First-principles data

r2SCAN+U predicts that rhombohedral CoSnO3 (R3c) has a magnetic moment per atom of 0.0 Bohr magnetons per atom.
DFT (r2SCAN) predicts that RaRuO3 (Pm-3m) has a magnetic moment per atom of 0.5 Bohr magnetons per atom.